Computed values

When N on C's site with added H near the interface of nitrided SiO2 on the polar faces of 4H-SiC (6.4 Å into the 4H-SiC from interface 1, the Si face, (0001), of 4H-SiC against nitrided SiO2) is calculated with TASK (remark: one site in one model; shallow levels aren't counted; its depth differs with its charge), the stable charge with the Fermi level at the VBM of 4H-SiC is 2 e and the stable charge with the Fermi level at the CBM of 4H-SiC is 0.00 e.